Simulation summary

Calculations on Sr5In5Si (space group P-6m2) with r²SCAN yield an average net Bader charge per Sr atom of 1.28 e, an average net Bader charge per In atom of -0.81 e and an average net Bader charge per Si atom of -2.34 e.

With r²SCAN, we obtain for RuAg₂BaF₈ (space group P2/m) an average net Bader charge per Ag atom of 0.83 e, an average net Bader charge per Ba atom of 1.73 e, an average net Bader charge per Ru atom of 2.17 e and an average net Bader charge per F atom of -0.69 e.